{"compound": "an adlayer of CH3 on Si-terminated HfSi(210) (axes b < c < a)", "system": "1.07 nm² cell", "method": "optB88-vdW//rev-vdW-DF2", "remark": "not checked against measurements; the surface itself rearranges; at best metastable in rev-vdW-DF2; a forced packing, past saturation", "integral adsorption energy per adsorbate at 12.2 nm⁻² (negative if bound) [eV]": -1.42}
{"compound": "CH₃/CoSi₂(110), Co/Si-terminated surface", "system": "lateral cell area: 1.21 nm²", "method": "r2SCAN+rVV10//rev-vdW-DF2", "remark": "not checked against measurements", "integral adsorption energy per adsorbate at 11.5 nm⁻² (negative if bound) [eV]": -1.65}
{"compound": "chd (1,3-cyclohexadiene) adsorbed on Rh(111)", "system": "1.01 nm² cell, chd: 1,3-cyclohexadiene", "method": "rev-vdW-DF2", "remark": "not checked against measurements; a forced packing, past saturation", "integral adsorption energy per adsorbate at 4.0 nm⁻² (negative if bound) [eV]": -1.03}
{"compound": "CO/Al₃Sc(111), Al/Sc-terminated surface", "system": "lateral cell area: 1.16 nm²", "method": "r2SCAN+rVV10//rev-vdW-DF2", "remark": "not checked against measurements", "integral adsorption energy per adsorbate at 3.4 nm⁻² (negative if bound) [eV]": -1.14, "integral adsorption energy per adsorbate at 5.2 nm⁻² (negative if bound) [eV]": -1.10, "integral adsorption energy per adsorbate at 6.9 nm⁻² (negative if bound) [eV]": -1.04, "integral adsorption energy per adsorbate at 8.6 nm⁻² (negative if bound) [eV]": -0.96, "integral adsorption energy per adsorbate at 10.3 nm⁻² (negative if bound) [eV]": -0.90}